Zr5Ge3 (space group P63/mcm), at 3 GPa by mBEEF => density of states within about 0.4 eV of the Fermi level 0.480 states/eV per atom
Co2 Cu1 Pd2 Pt1 Si6 (space group Pm) by DFT-r2SCAN (remark: doubtful: the cells may differ in a second way, such as a distortion that only some of them made, so their differences needn't come from the stated change) => density of states within about 0.4 eV of the Fermi level 0.287 states/eV per atom
Co10 Pd5 Rh1 (space group C222) by DFT-PBEsol => density of states within about 0.4 eV of the Fermi level 1.151 states/eV per atom, spin polarisation near the Fermi level -60.04 %, largest spin moment on one atom 1.832 μB
Co2 Hf1 Sc2 Zr2 (space group P1), +2% strain along the [100] axis, no transverse cell relaxation by DFT-HSE06 (remark: doubtful: the average over energy may be far from the value at the Fermi level itself, and can even change the other way) => density of states within about 0.4 eV of the Fermi level 0.834 states/eV per atom
Fe8 Mn1 Pd4 Pt3 (space group P4mm) by DFT-HSE06 => density of states within about 0.4 eV of the Fermi level 0.419 states/eV per atom, spin polarisation near the Fermi level -52.68 %, largest spin moment on one atom 3.932 μB
Ca1 S4 V2 (space group Pnma) by DFT-r2SCAN (remark: doubtful: the average over energy may be far from the value at the Fermi level itself, and can even change the other way) => density of states within about 0.4 eV of the Fermi level 0.470 states/eV per atom
V3Cr4 (space group R-3), at 2.5 GPa by DFT-r2SCAN => density of states within about 0.4 eV of the Fermi level 0.855 states/eV per atom
Ag1 Ni2 S4 (space group P2/m), (001) plane strained biaxially by -2.4%, remaining dimensions unchanged by DFT-r2SCAN => density of states within about 0.4 eV of the Fermi level 0.341 states/eV per atom, mean in-plane stress, positive in tension -5.290 GPa